Computed values

Yb<sub>4</sub>Ag<sub>3</sub>PtSb<sub>4</sub> in P-43m was studied in PET-OMat-S (machine-learned potential), where its average volume per atom equals 25 Å^3/atom. WMoSn in I4/mmm ((001) in-plane biaxial strain of +0.5%) was studied in CHGNet 0.3.0 (machine-learned potential), where its E(ε) − E(0) equals 0.305 meV per atom and its average in-plane stress (tensile positive) equals 0.507 GPa.